DFT results

Q: What does rVV10 give for InGaSSe in P-6m2 (remark: doubtful: the gap is so narrow that the bands may be inverted)?
A: The electron effective mass is 0.07 m_e.

Q: What does LDA give for Li2CdSnS4 in Pmn21 (biaxial ε∥ = +3.6%, (001) plane)?
A: The electron effective mass is 0.23 m_e.

Task: estimate the LDA (VWN) result for MgZnSe2 in R3m.
Answer: electron effective mass 0.12 m_e

Q: What does PBE give for CaSrZr2O6 in Amm2?
A: The electron effective mass is 0.95 m_e.

Q: What does PBE give for Y2O2Se in P-3m1 (+2% uniaxial strain along [0001], other dimensions held)?
A: The electron effective mass is 0.64 m_e.

Q: What does PBEsol+U give for Li8SnO6 in P63cm?
A: The electron effective mass is 0.57 m_e.

Q: What does LAK give for Ba2ZrPbO6 in P4/mmm?
A: The electron effective mass is 0.31 m_e.

Task: estimate the r²SCAN result for LaSbSc2O6 in R32 (under an applied pressure of 8 GPa).
Answer: electron effective mass 0.43 m_e

Task: estimate the PBEsol result for magnesium chloride in P42/mnm.
Answer: electron effective mass 0.36 m_e

Task: estimate the r²SCAN result for GaAl2N3 in P63mc.
Answer: electron effective mass 0.27 m_e

Task: estimate the PBEsol result for BaPbTi2O6 in Pmm2 ([001], [010] shear strain component = +4.5%).
Answer: electron effective mass 0.73 m_e

Task: estimate the GFN1-xTB (tight binding) result for SnSi4Ge5 in I-4 (remark: doubtful).
Answer: electron effective mass 0.32 m_e

Q: What does r²SCAN give for GeC2O6 in C222?
A: The electron effective mass is 0.69 m_e.

Q: What does AM05 give for Hf8O13 in R-3 (remark: doubtful)?
A: The electron effective mass is 0.71 m_e.

Task: estimate the LAK result for Ga4TeSeS2 in P3m1 (remark: doubtful).
Answer: electron effective mass 0.19 m_e

Q: What does PBEsol give for Mg6S4TeSe in P3 (under biaxial strain of -3.6% in the (0001) plane, other dimensions fixed)?
A: The electron effective mass is 0.24 m_e.

Q: What does PBEsol give for Li12CrMoN8 in P-4m2 (remark: doubtful)?
A: The electron effective mass is 3.94 m_e.

Task: estimate the vdW-DF-C09 result for LiScO2 in P63/mmc.
Answer: electron effective mass 0.56 m_e

Task: estimate the PBEsol result for o-hafnium oxide in Pca21.
Answer: electron effective mass 1.83 m_e

Q: What does BLYP give for phosphorus pentasulfide in Fdd2?
A: The electron effective mass is 0.64 m_e.

Task: estimate the PBEsol+U result for GeHf3O8 in P2/m.
Answer: electron effective mass 0.52 m_e

Task: estimate the rVV10 result for SnF2Br2 in Cmmm.
Answer: electron effective mass 0.33 m_e

Task: estimate the PBEsol+D3(BJ) result for a free-standing 2D crystal of boron nitride.
Answer: electron effective mass 0.93 m_e

Q: What does LDA give for CsRbSc2Se4 in C2/m (ε_[001] = -1.5%, uniaxial) (remark: doubtful)?
A: The electron effective mass is 0.60 m_e.

Q: What does PBEsol give for Mg3Zn5O8 in Cm (-1.5% uniaxial strain along [100], other dimensions held)?
A: The electron effective mass is 0.23 m_e.

Task: estimate the PBE result for Ag2TaNbO6 in R3.
Answer: electron effective mass 0.71 m_e

Q: What does LDA (VWN) give for GaBN2 in R3m?
A: The electron effective mass is 0.44 m_e.

Q: What does GLLB-SC give for Al2Se3 in R3?
A: The electron effective mass is 0.21 m_e.

Task: estimate the LDA result for a sheet of ZrSn3S8 (remark: doubtful: the differences between the cells may be largely numerical noise or rounding).
Answer: electron effective mass 0.36 m_e

Q: What does r²SCAN give for In2TeSe in Cm (ε_[100] = -2.4%, uniaxial)?
A: The electron effective mass is 0.11 m_e.

Task: estimate the PBE result for scandium niobate in P-4m2 (under an applied pressure of 2 GPa) (remark: doubtful).
Answer: electron effective mass 0.63 m_e

Task: estimate the RPBE result for In2Al2P3As in R3m (biaxial ε∥ = -3.6%, (0001) plane).
Answer: electron effective mass 0.28 m_e